First-principles data

Calculations on the recoil ejection of MoCl from the surface of initially clean Mo(100) with 2.5 Cl atoms added per nm² (collective kick of the MoCl unit (shared ligands in) along the surface normal, outward, 9 Mo–Mo and 1 Cl–Mo bonds to the surface, Mo at −2.12 Å relative to the highest atom, 0.79 nm² cell, 0 K, one 8.093 eV trajectory) with r2SCAN molecular dynamics yield a rise of the MoCl (at 177.6 fs) of 3.53 Å and a rise of the MoCl (at 226.72 fs) of 4.00 Å.
With PBEsol ΔSCF on r2SCAN+rVV10 geometries, we obtain for an O atom (in C4H11O2Si; bonded to C and Si; accepting an H bond from O; one of 2 alike) of the adsorbed product of the step O-Si(OEt)3* → O-SiH(OEt)2* + MeCH=O (earlier: Si(OEt)4 binds at O-H and loses OEt as EtOH) on α-cristobalite SiO2(101) surface with 4.9 single silanol groups per nm² (areal coverage of 0.61 per square nanometer) (remark: its lab check passed, but had no case like this; the product may have lower forms) a core-level O 1s binding energy (from the vacuum level of the adsorbate-free surface, calibrated to one measured line) of 538.36 eV and a core-level O 1s binding-energy shift (relative to the substrate's own line) of 0.41 eV.
With PBEsol on rescaled r2SCAN geometries, we obtain for a self-supporting film (orientation (001), thickness 1.75 nm) of TiSi (titanium monosilicide) (Pnma, #62) (28 atomic layers, both surfaces Si/Ti-terminated and cleaved 1.13 Å above the next Si/Ti layer) (remark: not checked against measurements) an excess energy over the bulk crystal (0 K) of 0.226 eV/atom and an excess energy per nominal surface area (0 K) of 2.17 J/m².
Calculations on substitutional Tc on the Ge site (Tc(Ge)) in rutile germanium dioxide (charge +2, spin 1/2, about D2h symmetry, nucleus: O with 3 Ge at 1.89 to 1.90 Å, 3.44 Å from the atom with the most spin, mean of 4 alike) with PBEsol on HSE06 geometries yield an isotropic ¹⁷O hyperfine coupling a of -6.29 MHz, an axial ¹⁷O hyperfine coupling b (A∥ = a + 2b) of -2.41 MHz, a quadrupole coupling eQVzz/h of ¹⁷O of 8.03 MHz and a net spin on the atom (in its Voronoi cell) of 0.013 electrons.
With DFT-PBEsol, we obtain for wurtzite GaN doped with 33.3% Lu on the cation sites ((0001) film, equibiaxial strain +2%, one SQS realization (Ga32Lu16N48), single polarization domain) (remark: the same calculation in r2SCAN+rVV10 missed its lab check) a piezoelectric constant d33,f of a clamped film (along its normal) of 12.58 pm/V.
With r2SCAN molecular dynamics, we obtain for the recoil ejection of O from the surface of Ru(0001), with a quarter layer of O in hcp hollows (2×2) (kick along the outward normal to the O atom, which has 3 O-Ru bonds to the surface and is outermost, 1.01 nm² cell at 0 K) (remark: not checked against measurements) an outward kinetic energy left to the O once it has escaped (estimated after a recoil of 6.322 eV) of 0.19 eV and an outward kinetic energy left to the O once it has escaped (estimated after a recoil of 8.669 eV) of 2.59 eV.
Calculations on one Ne atom in MgSiO3 glass (at one cell's bottleneck, in a ring of 3 Mg, 3 Si and 6 O atoms, centred 1.63 Å from the nearest atom of the undisturbed glass, closest contact Ne to O 2.33 Å) with r2SCAN+rVV10 (remark: a learned potential made the glass; bonds of the glass change) yield a length of the hop over the barrier of 2.4 Å, a largest net move of an atom of the glass in the hop over the barrier of 0.2 Å, a barrier of that single hop from its shallower side (at coarser settings) of 0.18 eV and a barrier of that single hop from its deeper side (at coarser settings) of 0.31 eV.
Calculations on the ligand transfer F* + AlCl(CH3)2 → Cl* + AlF(CH3)2, which hands Cl to a top In atom (originally bonded to 3 O and 3 F) on fluorine-terminated bixbyite-type In2O3(111) with a F surface density of 3.4 nm⁻² (A = 1.78 nm² per surface cell) with r2SCAN+rVV10 (remark: the saddle may be that of another motion) yield a Bader charge of the reacting F atom at the transition state of -0.88 e, a Bader charge of the reacting Al atom at the transition state of 2.41 e and a Bader charge of the reacting Cl atom at the transition state of -0.66 e.